Calculated properties

UBi<sub>2</sub>O<sub>6</sub> (uranium bismuth oxide) in P-3m1, lead dopant on a bismuth site, 1/8 substitution | SevenNet-l3i5 (machine-learned potential) | substitution energy 0.7 eV
BaZrGeO<sub>5</sub> in C2/c, aluminum dopant on a germanium site, 1/4 substitution | r2SCAN+rVV10 | substitution energy -1.1 eV
Ba<sub>2</sub>LaTaO<sub>6</sub> (barium lanthanum tantalum oxide) in R-3, antimony dopant on a tantalum site, 1/4 substitution | MS1 (remark: doubtful: it includes the strain energy of another functional's geometry) | substitution energy 4.6 eV
BeP2 in C2/c, Al substituting for Be (site 1 of 2), 1 in 8 | GGA-PBEsol (remark: doubtful) | substitution energy 0.7 eV